When polar o-Hf₀.₅Zr₀.₅O₂ with 18.8% of the cations replaced by Gd and 4.69% of the O sites left vacant as compensation (fully relaxed Hf₁₃Zr₁₃Gd₆O₆₁ supercell, one special quasi-random structure) is calculated with hybrid DFT (HSE06) (remark: the polar phase is strongly distorted; a more distorted form of the stress-free polar phase is lower), the orientationally averaged static dielectric constant, clamped cell is 24.4, the clamped static relative permittivity along a (long axis) is 21.0, the clamped static relative permittivity along b is 23.9 and the static dielectric tensor component ε33 at fixed strain, with 3 along the polar axis c is 28.3.
When perovskite PbTiO3 ((001) film at -3% biaxial strain, space group P4mm, pseudocubic axes a ≤ b, single domain at 0 K and fixed strain) is calculated with DFT-LDA (remark: the same calculation in r2SCAN+rVV10 missed its lab check; functionals give different forms of the perovskite cell; the cell is polar, so this may be a frozen ferroelectric's response), the mean static relative permittivity is 61.7, the out-of-plane static κ is 24.7, the total (electronic + ionic) dielectric constant along a is 80.3, the static dielectric tensor component εbb is 80.3 and the static dielectric tensor component εcc is 24.7.
When P42/nmc tetragonal ZrO₂ containing 3.12% silicon on the metal sites (fully relaxed Zr₃₁SiO₆₄ supercell, one special quasi-random structure) is calculated with DFT-LDA (remark: the same calculation in r2SCAN+rVV10 missed its lab check), the orientationally averaged static dielectric constant, clamped cell is 34.0, the lowest principal static κ at fixed strain is 24.9, the intermediate principal component of the static permittivity tensor (clamped) is 38.4 and the largest principal static relative permittivity ε^S is 38.7.
We ran DFT (r2SCAN) on (La,Gd):HfO₂, tetragonal P42/nmc, 3.12% La plus 3.12% Gd cation-site substitution with compensating vacancies on 1.56% of O sites (fully relaxed Hf₃₀LaGdO₆₃ supercell, one special quasi-random structure) (remark: the same calculation in r2SCAN+rVV10 missed its lab check; the tetragonal cell is distorted, and is tetragonal only on average) and found that its orientationally averaged static dielectric constant, clamped cell is 30.8, its lowest principal static κ at fixed strain is 21.9, its intermediate principal component of the static permittivity tensor (clamped) is 31.9 and its largest principal static relative permittivity ε^S is 38.6.
When monoclinic (P21/c) ZrO2 with Al on 6.25% of the cation sites and Ta on 6.25% of the cation sites (clamped to the polar phase's (001) plane at +2% biaxial strain, in its own lowest orientation, one quasi-random Zr28Al2Ta2O64 cell) is calculated with DFT (r2SCAN) (remark: not checked against measurements), the orientationally averaged static dielectric constant, clamped cell is 20.3, the static out-of-plane κ at fixed strain, long and twofold axes in the film plane is 22.9, the mean electronic dielectric constant is 4.80, the lowest principal static κ at fixed strain is 17.0, the intermediate principal component of the static permittivity tensor (clamped) is 21.0 and the largest principal static relative permittivity ε^S is 22.9.
When the rutile phase of TiO₂ ((111) film clamped to the lattice of RuO2, space group C2/m, the ideal rutile cell's axes a ≤ b, single domain at 0 K and fixed strain) is calculated with r²SCAN+rVV10 with PBEsol's Born charges and ε∞ (remark: this method missed its lab check; undoped rutile TiO2 comes out much too soft), the mean static relative permittivity is 210, the out-of-plane static κ is 251, the total (electronic + ionic) dielectric constant along a is 129, the static dielectric tensor component εbb is 129 and the static dielectric tensor component εcc is 373.
We ran DFT-LDA on substoichiometric polar Pca2_1 Hf₀.₅Zr₀.₅O₂ with uncompensated oxygen vacancies occupying 6.25% of the O sublattice (fully relaxed Hf₁₆Zr₁₆O₆₀ supercell, one special quasi-random structure) (remark: not checked against measurements) and found that its orientationally averaged static dielectric constant, clamped cell is 22.9, its mean electronic dielectric constant is 6.41, its clamped static relative permittivity along a (long axis) is 20.9, its clamped static relative permittivity along b is 24.9 and its static dielectric tensor component ε33 at fixed strain, with 3 along the polar axis c is 22.8.
We ran DFT (PBEsol) on ZrO₂ in the polar orthorhombic Pca2_1 phase ((011) thin film under -1% biaxial strain) (remark: not checked against measurements) and found that its orientationally averaged static dielectric constant, clamped cell is 25.6, its out-of-plane static relative permittivity of the film, strain-clamped is 27.6, its mean electronic dielectric constant is 5.53, its clamped static relative permittivity along a (long axis) is 21.9, its clamped static relative permittivity along b is 28.2 and its static dielectric tensor component ε33 at fixed strain, with 3 along the polar axis c is 26.7.
We ran r²SCAN+rVV10 with PBEsol's Born charges and ε∞ on rutile TiO2 with 2 Al for Ti and 1 O vacancy in 8 formula units (lowest arrangement found, (110) film at -2% biaxial strain, space group Cm, the ideal rutile cell's axes a ≤ b, single domain at 0 K and fixed strain) (remark: this method missed its lab check; undoped rutile TiO2 comes out much too soft) and found that its mean static relative permittivity is 26.6, its out-of-plane static κ is 23.7, its total (electronic + ionic) dielectric constant along a is 22.0, its static dielectric tensor component εbb is 22.0 and its static dielectric tensor component εcc is 36.0.
We ran DFT (r2SCAN) on tetragonal (P42/nmc) Hf0.5Zr0.5O2 with S on 6.25% of the anion sites (fully relaxed Hf₁₆Zr₁₆O₆₀S₄ supercell, one special quasi-random structure) (remark: the same calculation in r2SCAN+rVV10 missed its lab check; the tetragonal cell is distorted, and is tetragonal only on average) and found that its orientationally averaged static dielectric constant, clamped cell is 40.0, its lowest principal static κ at fixed strain is 20.9, its intermediate principal component of the static permittivity tensor (clamped) is 38.2 and its largest principal static relative permittivity ε^S is 60.9.
We ran DFT (r2SCAN) on polar o-ZrO₂ with 6.25% of the cations replaced by Er and 1.56% of the O sites left vacant as compensation (fully relaxed Zr₃₀Er₂O₆₃ supercell, one special quasi-random structure) and found that its orientationally averaged static dielectric constant, clamped cell is 25.9, its clamped static relative permittivity along a (long axis) is 21.6, its clamped static relative permittivity along b is 27.3 and its static dielectric tensor component ε33 at fixed strain, with 3 along the polar axis c is 28.9.
When polar o-HfO₂ with 12.5% of the cations replaced by Gd and 3.12% of the O sites left vacant as compensation ((001) film, -2% biaxial strain, one Hf₂₈Gd₄O₆₂ SQS) is calculated with r²SCAN+rVV10 (remark: not checked against measurements), the orientationally averaged static dielectric constant, clamped cell is 20.8, the out-of-plane static relative permittivity of the film, strain-clamped is 23.3, the mean electronic dielectric constant is 4.64, the clamped static relative permittivity along a (long axis) is 18.5, the clamped static relative permittivity along b is 20.7 and the static dielectric tensor component ε33 at fixed strain, with 3 along the polar axis c is 23.3.
When polar o-Hf₀.₅Zr₀.₅O₂ with 6.25% of the cations replaced by Lu and 1.56% of the O sites left vacant as compensation ((001) film, 0% biaxial strain, one Hf₁₅Zr₁₅Lu₂O₆₃ SQS) is calculated with DFT (PBEsol) (remark: not checked against measurements), the orientationally averaged static dielectric constant, clamped cell is 23.8, the out-of-plane static relative permittivity of the film, strain-clamped is 24.9, the mean electronic dielectric constant is 5.25, the clamped static relative permittivity along a (long axis) is 20.9, the clamped static relative permittivity along b is 25.7 and the static dielectric tensor component ε33 at fixed strain, with 3 along the polar axis c is 24.9.
When polar o-ZrO₂ with 6.25% of the cations replaced by Y and 1.56% of the O sites left vacant as compensation ((001) film, -3% biaxial strain, one Zr₃₀Y₂O₆₃ SQS) is calculated with r²SCAN+rVV10 (remark: not checked against measurements), the orientationally averaged static dielectric constant, clamped cell is 23.6, the out-of-plane static relative permittivity of the film, strain-clamped is 28.4, the mean electronic dielectric constant is 4.99, the clamped static relative permittivity along a (long axis) is 19.4, the clamped static relative permittivity along b is 23.2 and the static dielectric tensor component ε33 at fixed strain, with 3 along the polar axis c is 28.4.
We ran DFT (r2SCAN) on cerium-doped Hf₀.₅Zr₀.₅O₂ in the polar Pca2_1 phase, Ce on 25% of cation sites (fully relaxed Hf₁₂Zr₁₂Ce₈O₆₄ supercell, one special quasi-random structure) and found that its orientationally averaged static dielectric constant, clamped cell is 30.1, its clamped static relative permittivity along a (long axis) is 24.7, its clamped static relative permittivity along b is 30.2 and its static dielectric tensor component ε33 at fixed strain, with 3 along the polar axis c is 35.3.
When polar o-ZrO₂ with 6.25% of the cations replaced by Gd and 1.56% of the O sites left vacant as compensation ((001) film, -2% biaxial strain, one Zr₃₀Gd₂O₆₃ SQS) is calculated with r²SCAN+rVV10 (remark: not checked against measurements), the orientationally averaged static dielectric constant, clamped cell is 29.5, the out-of-plane static relative permittivity of the film, strain-clamped is 41.4, the mean electronic dielectric constant is 4.99, the clamped static relative permittivity along a (long axis) is 20.3, the clamped static relative permittivity along b is 26.8 and the static dielectric tensor component ε33 at fixed strain, with 3 along the polar axis c is 41.4.